DFT results

Crystal; Space group; Method; Remark; Formation energy [eV per atom]
Co2NiPt7Pd2; I4mm; PET-OMat-S (machine-learned potential); -; -0.07
VFe2C; No. 33; rev-vdW-DF2; doubtful: it includes the strain energy of another functional's geometry; -0.18
Mg2Cd2S3Se; No. 123; rMS-RPBEl; -; -0.86
La3Bi2Te; No. 164; r²SCAN+rVV10; -; -1.50
Co2Pd3Pt5Cu6; No. 1; DFT-r2SCAN; -; -0.06
MgCoAs; No. 62; DFT-HSE06; doubtful: it includes the strain energy of another functional's geometry; -0.24
Cs2RuF2IBr3; No. 42; DFT-HSE06; -; -1.60
ScBi2S4Cl; No. 12; rMS-RPBEl; doubtful: it includes the strain energy of another functional's geometry; -0.82
RaPtBr2Cl4; No. 5; PET-MAD-S 1.6 (machine-learned potential); -; -1.45
NaLaSe2; No. 166; DFT (LDA); -; -1.73
Ni8SnAs2; No. 2; DFT (LDA); doubtful: it includes the strain energy of another functional's geometry; -0.25
MgPtIn4; No. 140; DFT-PBEsol; -; -0.31